Simulation summary

hcp Ti by GGA-PBE => unit-cell edge length a 2.940 Å, unit-cell edge length c 4.652 Å, density 4.565 g/cm3, mean nearest-neighbour distance 2.880 Å, min. internuclear distance 2.880 Å; vs expt.: a = 2.95, c = 4.72 Å (α, hcp, phase stable below 880 C), density = 4.506 g/cm³ (α, hcp, 293 K)